optB88-vdW//rev-vdW-DF2 run on dissociation of adsorbed SiHF2 into SiF2* and H* on Si-terminated NbSi2(10-12) (remark: the same calculation in rev-vdW-DF2 missed its lab check) finished: activation barrier from the adsorbed reactant = 0.29 eV
rev-vdW-DF2 run on the reaction Mo((CH3)3CN)2(N(CH3)2)* → Mo((CH3)3CN)2* + N(CH3)2* on Si-terminated Mo3Si(110) (remark: this method missed its lab check) finished: activation barrier from the adsorbed reactant = 0.49 eV
RPBE//rev-vdW-DF2 run on SiH(CH3)3* → Si(CH3)3* + H* on Ir(111) already carrying 11.6 × 10¹⁴ F adatoms/cm², lateral cell area: 1.03 nm² (remark: an adsorbed state may be short-lived) finished: activation barrier from the adsorbed reactant = 0.93 eV
rev-vdW-DF2 run on conversion of cyclo[CH(CH2CH3)CH2CH2CH2CH2]* to cyclo[C(CH2CH3)CH2CH2CH2CH2]* + H* over IrSi(011) (Si-terminated, axes chosen so that b < a < c) (remark: this method missed its lab check) finished: activation barrier from the adsorbed reactant = 1.18 eV, energy of the transition state relative to the gas-phase reactant = 0.50 eV
r2SCAN+rVV10//rev-vdW-DF2 run on the reaction AlI2* → AlI* + I* on Al/Ni-terminated NiAl(110) (remark: the same calculation in rev-vdW-DF2 missed its lab check) finished: activation barrier from the adsorbed reactant = 0.07 eV
rev-vdW-DF2 run on surface reaction N(CH3)2_ads → CH3NCH2_ads + H_ads on IrAl(110), Al/Ir termination (remark: this method missed its lab check) finished: activation barrier from the adsorbed reactant = 0.39 eV
r2SCAN+rVV10//rev-vdW-DF2 run on SiH2SiH2(ad) → 2 SiH2(ad) on RuSi(110) (CsCl type, Ru/Si-terminated) (remark: the same calculation in rev-vdW-DF2 missed its lab check; a bond is so stretched that an adsorbate may be little more than its pieces) finished: activation barrier from the adsorbed reactant = 0.60 eV
RPBE//rev-vdW-DF2 run on decomposition of TiI2* into TiI* and I* over Si/Ti-terminated TiSi2(131) in the C54 phase (lattice constants ordered a < b < c) finished: activation barrier from the adsorbed reactant = 0.76 eV
RPBE//rev-vdW-DF2 run on loss of one H atom from adsorbed CH3NH2 to the surface, forming CH3NH* and H*, on Si-terminated WSi2(112) in the tetragonal phase finished: activation barrier from the adsorbed reactant = 0.98 eV, energy of the transition state relative to the gas-phase reactant = 0.23 eV
rev-vdW-DF2 run on H-transfer step from adsorbed RhH(CO) to the Rh(111) surface, RhH(CO)* → Rh(CO)* + H* (remark: this method missed its lab check) finished: activation barrier from the adsorbed reactant = 0.25 eV
RPBE//rev-vdW-DF2 run on reaction C6H6* → cyclo[CCHCHCHCHCH]* + H* on Si-terminated tetragonal MoSi2(112) precovered with 16.9 Si per nm², lateral cell area: 1.24 nm² (remark: the surface itself rearranges; the layer rearranges into a lower form than its reference; the layer has a lower arrangement that the search missed; counts from the reactant's rearranged layer; the top may be too high, as its layer is in a higher form than the reactant's; the reactant is unbound in this method, so this means little) finished: activation barrier from the adsorbed reactant = 1.82 eV
r2SCAN+rVV10//rev-vdW-DF2 run on SiH3SiH2(ads) → SiH3(ads) + SiH2(ads) on NiSi2(111) with Si termination (remark: the same calculation in rev-vdW-DF2 missed its lab check) finished: activation barrier from the adsorbed reactant = 0.72 eV
r2SCAN+rVV10//rev-vdW-DF2 run on surface reaction CH3CCHCCH2_ads → CH3CCHCCH_ads + H_ads on NiSi(111), Ni/Si termination (remark: the same calculation in rev-vdW-DF2 missed its lab check) finished: activation barrier from the adsorbed reactant = 1.03 eV
RPBE//rev-vdW-DF2 run on Ru(PF2)(PF3)* → Ru(PF2)* + PF3* on Ru(0001) finished: activation barrier from the adsorbed reactant = 0.22 eV
rev-vdW-DF2 run on decomposition of adsorbed MoO(HCl)NCl3 to adsorbed MoONCl3 and HCl over the Mo/N-terminated (001) surface of β-Mo2N (remark: this method missed its lab check; only an estimate, as no saddle converged) finished: activation barrier from the adsorbed reactant = 0.22 eV
rev-vdW-DF2 run on the reaction Ti(NH3)Br2* → Ti(NH2)Br2* + H* on N/Ti-terminated TiN(100) (remark: this method missed its lab check) finished: activation barrier from the adsorbed reactant = 0.59 eV
r2SCAN+rVV10//rev-vdW-DF2 run on the reaction SiO* → O* + Si* on Si-terminated MnP-type RhSi(011) (axes b < a < c) (remark: the same calculation in rev-vdW-DF2 missed its lab check) finished: activation barrier from the adsorbed reactant = 1.42 eV, energy of the transition state relative to the gas-phase reactant = -1.95 eV
rev-vdW-DF2 run on reaction cyclo[C(CH3)(SiCl2)CHCHCHCH]* → (MeCp)* + SiCl2* on Si-terminated ZrSi2(021) (axes c < a < b) (remark: this method missed its lab check) finished: activation barrier from the adsorbed reactant = 0.72 eV
optB88-vdW//rev-vdW-DF2 run on SiCl3N(CH3)2(ads) → SiCl2N(CH3)2(ads) + Cl(ads) on TiSi(210) (Si termination, b < c < a setting) (remark: the same calculation in rev-vdW-DF2 missed its lab check) finished: activation barrier from the adsorbed reactant = 0.32 eV, energy of the transition state relative to the gas-phase reactant = -0.68 eV
RPBE//rev-vdW-DF2 run on CH2NH* → CH2* + NH* step on the Si-terminated PtSi(011) surface, indexed with b < a < c finished: activation barrier from the adsorbed reactant = 1.72 eV, energy of the transition state relative to the gas-phase reactant = 0.24 eV
RPBE//rev-vdW-DF2 run on the reaction SiO* → O* + Si* on Mo(110) finished: activation barrier from the adsorbed reactant = 0.13 eV, energy of the transition state relative to the gas-phase reactant = -2.57 eV
r2SCAN+rVV10//rev-vdW-DF2 run on reaction CH2CHCH* → C2H2* + CH2* on Ni-terminated δ-Ni2Si(100) (axes b < a < c) (remark: the same calculation in rev-vdW-DF2 missed its lab check; the surface itself rearranges) finished: activation barrier from the adsorbed reactant = 1.15 eV
RPBE//rev-vdW-DF2 run on CCHCHCHCC(ads) → CHCHCHC(ads) + C2(ads) on Al3Ti(110) with Al termination (remark: the barrier may be too low, as DFT didn't follow the whole path) finished: activation barrier from the adsorbed reactant = 0.99 eV
rev-vdW-DF2 run on H–I bond cleavage in adsorbed HI, leaving H* and I*, on Al3Sc(111) with mixed Al/Sc termination (remark: this method missed its lab check; the saddle is mainly another motion than the bond's breaking) finished: activation barrier from the adsorbed reactant = 0.11 eV, energy of the transition state relative to the gas-phase reactant = -0.43 eV